Calculated properties

At the RPA@r2SCAN level, carbon diselenide [No. 64] shows a total energy with respect to the P42/mnm structure of -36.49 meV atom⁻¹.